Sr3HfSn2S9 (space group Cmmm); r2SCAN; volume 25 A^3/atom
BaCaTi2O6 (space group Amm2), -1% biaxial strain in the (001) plane; PBE; harmonic mean of the directional hole effective masses 1.357 m_0; E_strained − E_unstrained 2.836 meV/atom; mean in-plane stress σ_∥ (positive = tensile) -3.371 GPa
Ta4Si3Ge (space group Pmmm); PBE; volume 16 A^3/atom
Li2MnCrF7 (space group Imma); PBE+U; unit-cell edge length a 7.590 Å; length of lattice vector b 10.58 Å; cell parameter along the c axis 7.059 Å
SrPbTi2O6 (space group Pmm2), +2.4% biaxial strain in the (100) plane; HSE06; calculated lowest direct band-gap energy E_dir 3.439 eV
33R-carborundum; PBE (remark: doubtful: it includes the strain energy of another functional's geometry); E_f -0.2 eV/atom [measured: SiC (3C, F-43m): formation enthalpy -62.7 kJ/mol (298 K)]
tantalum monosulfide (TaS) (space group P63/mmc); r2SCAN; E_f -0.8 eV/atom
Pb3SnHf2O9 (space group P4/mmm); r2SCAN; calculated lowest direct band-gap energy E_dir 2.994 eV
SnGe2Si3N8 (space group Pm), +1.2% biaxial strain in the (001) plane; PBEsol; largest Si–ligand distance in the first coordination shell 1.821 Å; ε_⊥ (normal to the (001) plane) -1.172 %
Al2PAs (space group R3m); PET-OMat-S (machine-learned potential); bulk modulus 74 GPa
NiZnSn2 (space group P-3m1), at p = 5 GPa; PBEsol; volume change -4.886 %
PtAgCuAl (space group Pmmm), -1.6% [010] uniaxial strain; PBEsol; N(E) within ~0.2 eV of E_F 0.393 states/eV per atom; mean Fermi speed 6.758 10⁵ m/s; E_strained − E_unstrained 0.717 meV/atom; axial stress under uniaxial loading (tensile positive) -0.967 GPa
CaGaAl2As (space group P3m1); PET-OMAD-S (machine-learned potential) (remark: without LO-TO splitting); highest-frequency Γ mode without LO–TO splitting 317 cm⁻¹
cadmium(II) iodide (CdI2), freestanding sheet, in-plane ε_xx = ε_yy = +2%; r2SCAN; average nearest-neighbor distance ⟨d_NN⟩ 3.034 Å; distance between the outermost atomic planes 3.365 Å; minimum first-shell coordination distance d_min of I 3.034 Å; largest I–ligand distance in the first coordination shell 3.034 Å
diboron trisulfide (B2S3) (space group R-3c); rev-vdW-DF2; softest optical mode frequency at q = 0 (negative if unstable) 46.50 cm⁻¹
L21 VMn2Al; MACE-MPA-0 (machine-learned potential); bulk modulus 178 GPa
Nb5Al2C3 (space group R-3m); PBE (remark: doubtful: it includes the strain energy of another functional's geometry); E_f -0.6 eV/atom
trigonal Te (space group P3121), -2% biaxial strain in the (0001) plane; PBE+D3+SOC; E_strained − E_unstrained 3.634 meV/atom; mean in-plane stress σ_∥ (positive = tensile) -0.885 GPa
Li4AgCl5 (space group I4/mmm); vdW-DF-cx; E_f -1.9 eV/atom
diplatinum silicide (Pt2Si) (space group P-62m), +3.6% [0001] uniaxial strain, lateral dimensions fixed; r2SCAN; average nearest-neighbor distance ⟨d_NN⟩ 2.401 Å; minimum first-shell coordination distance d_min of Pt 2.362 Å; largest Pt–ligand distance in the first coordination shell 2.914 Å
Ge3Si (space group P-6m2), +1.5% uniaxial strain along [0001]; r2SCAN; volume 22 A^3/atom
Ge2Ga2O5 (space group P-3m1); vdW-DF-cx (remark: doubtful: it includes the strain energy of another functional's geometry); E_f -1.3 eV/atom
Ga5Al2PAs6 (space group R3m); SevenNet-0 (machine-learned potential); arithmetic mean of the Voigt and Reuss shear moduli 29.17 GPa; VRH Young's modulus 75.99 GPa; elastic modulus C11 107.2 GPa; elastic modulus C12 45.20 GPa; elastic modulus C13 40.71 GPa; elastic modulus C33 110.1 GPa
Ga4TeSe2S (space group P3m1); PBE+D3(BJ); bulk modulus 30 GPa